DFT results

Sc4Rh2CoZn in R-3m, Ir substituting for Rh, 1 in 8 by HSE06 → density of states within about 0.4 eV of the Fermi level 0.394 states/eV per atom
WMo$_{2}$Al in Fm$\bar{3}$m, neutral $\mathrm{Mo_{Al}}$, 32-atom cell, chemical potentials of the pure elements by PBEsol → formation energy -0.3 eV
Rb$_{2}$VF$_{2}$Br$_{4}$ in I4/mmm by r²SCAN → formation energy -2.2 eV per atom
TaNb$_{2}$MoC$_{2}$ in P3m1, $\mathrm{Mn_{Ta}}$, 1-in-4 replacement by TM (remark: doubtful: it includes the strain energy of another functional's geometry) → substitution energy 1.5 eV